DFT results

Task: estimate the MVS result for a NaHS(11-20) slab [R3m] (19.9-Å-thick slab).
Answer: ionisation energy 5.81 eV

Q: What does HSE06 give for a Cd3Zn2SSe4(11-20) slab [R3m] (8.3-Å-thick slab)?
A: The ionisation energy is 6.35 eV.